Calculated properties

The reaction Nb-O + HF → Nb-F + H-O of one molecule with one Nb-O bond in Nb2O5 (amorphous) (a single typical 1.9 Å bond between the attacked Nb (bound to 6 O) and the leaving O (bound to 3 Nb, angles to the bond 106° and 131°)) was studied in r2SCAN+rVV10 (remark: this method missed its lab check on reaction energies; a learned potential made the glass; the search is unsure in glasses with a metal; the attacked bond doesn't fully break), where its free energy of reaction (each gas at 1 bar, 25 °C) equals 0.45 eV, its free energy of reaction (each gas at 1 bar, 400 °C) equals 1.03 eV and its free energy of reaction (each gas at 1 bar, 900 °C) equals 1.78 eV.
The reaction Ta-O + HBr → Ta-Br + H-O of one molecule with one Ta-O bond in Ta2O5 (amorphous) (one typical bond, r = 1.81 Å, θ(Ta–O–Ta) = 141°, nearest neighbors of attacked Ta: 5 O, of leaving O: 2 Ta) was studied in r2SCAN+rVV10 (remark: this method missed its lab check on reaction energies; a learned potential made the glass; other bonds change too; the search is unsure in glasses with a metal; the molecule splits at another bond first; the attacked bond doesn't fully break; the search may have missed a lower form), where its free energy of reaction (each gas at 1 bar, 25 °C) equals 1.87 eV, its free energy of reaction (each gas at 1 bar, 400 °C) equals 2.50 eV and its free energy of reaction (each gas at 1 bar, 900 °C) equals 3.31 eV.
Within r2SCAN+rVV10, the reaction Y-O + NH3 → Y-NH2 + H-O of one molecule with one Y-O bond in Y2Si2O7 (amorphous) (one 2.26 Å target bond screened for a low TS and a low product, attacked Y coordinated by 8 O, leaving O coordinated by 1 Si and 2 Y at 98° and 141° to the bond) (remark: this method missed its lab check on reaction energies; a learned potential made the glass; other bonds change too; the search is unsure in glasses with a metal; the attacked bond doesn't fully break) is found to have a free energy of reaction (each gas at 1 bar, 25 °C) of -0.04 eV, a free energy of reaction (each gas at 1 bar, 400 °C) of 0.60 eV and a free energy of reaction (each gas at 1 bar, 900 °C) of 1.41 eV.